Computed values

compound; space group; theory; result
Ca3AlN3; P21/c; DFT (r2SCAN); "band gap pressure coefficient 67.1 meV/GPa; computed dE_g/d ln V -6.87 eV; bulk modulus (K) 102 GPa"
YPtZn3; P21/m; DFT (r2SCAN); "Fermi-level DOS projected onto Y 4d orbitals (per eV per Y atom) 0.67; Fermi-level DOS projected onto Pt 5d orbitals (per eV per Pt atom) 0.16; Fermi-level DOS projected onto Zn 3d orbitals (per eV per Zn atom) 0.008"
Y2Co2Ge3; Cmcm; DFT (r2SCAN); "Y 4d electron count per atom (filled states) 2.3; normalized first moment of the occupied Y 4d projected density of states about E_F -2.71 eV; Co 3d electron count per atom (filled states) 7.8; normalized first moment of the occupied Co 3d projected density of states about E_F -2.26 eV; Ge 4s electron count per atom (filled states) 1.3; normalized first moment of the occupied Ge 4s projected density of states about E_F -9.23 eV"
SrAu2Zn4; P42/mnm; DFT (r2SCAN); "lightness in the CIE L*a*b* color space 85; CIE a* 0.00; b* coordinate in CIELAB colour space 2; C*_ab 2"
Ca2Pd3AuIn2; P3m1; DFT (r2SCAN); "Re ε_r at 633 nm wavelength -8.0; imaginary part of the dielectric function at 633 nm 7.9"
Li2CrO2F; P-3m1; r2SCAN+U; "Cr 3d electron count per atom (filled states) 4.1; occupied Cr 3d band centre relative to the VBM -2.26 eV; O 2p electron count per atom (filled states) 5.1; occupied O 2p band centre relative to the VBM -3.55 eV; F 2p electron count per atom (filled states) 5.8; occupied F 2p band centre relative to the VBM -4.68 eV"
Cu4Zn8Sn; I4/mmm; DFT (r2SCAN); E_form -0.02 eV atom⁻¹
Ca4AgGa; C2/c; DFT (r2SCAN); "hyperbolic spectral bandwidth Δ(ħω) 0.00 eV; average imaginary part of the interband relative permittivity (800–2500 nm) 35"
La2PdAu3Zn4; P-4m2; DFT (r2SCAN); "small-sphere absorption in water over the 400–700 nm range 28 μm²/μm³; small-sphere absorption in water over the 700–1350 nm range 4.2 μm²/μm³"
BaRhGa2; Cmcm; DFT (r2SCAN); "hyperbolic spectral bandwidth Δ(ħω) 0.00 eV; average imaginary part of the interband relative permittivity (800–2500 nm) 36"
Li2Co(CO3)2·4H2O; C2/c; r2SCAN+U+rVV10; valence-band separation E_v1 − E_v2 within the VBM spin channel 0.00 eV
Ba(BF4)F; Pmn21; DFT (r2SCAN); non-SOC r2SCAN band gap 8.70 eV
InP4N7; Pmn21; hybrid DFT (HSE06); computed VBM–CBM gap 3.77 eV
Mn(SO4)F; P-1; r2SCAN+U; net magnetic moment μ 0.57 Bohr magnetons per atom
Y2NiRhAl; Imm2; DFT (r2SCAN); "Fermi-level DOS projected onto Y 4d orbitals (per eV per Y atom) 0.75; Fermi-level DOS projected onto Ni 3d orbitals (per eV per Ni atom) 0.52; Fermi-level DOS projected onto Rh 4d orbitals (per eV per Rh atom) 0.48; Fermi-level DOS projected onto Al 3p orbitals (per eV per Al atom) 0.85"
CuTcCl6; C2/m; r2SCAN+rVV10 shifted to the HSE06 gap; "computed absorption onset relative to the band gap 0.36 eV; optical absorption edge at 10 μm⁻¹ (direct transitions only) 3.29 eV; direct-transition absorption coefficient α(589 nm) 0.00 per μm; ideal PCE at 0.5 μm absorber thickness (direct transitions only) 12.7 %"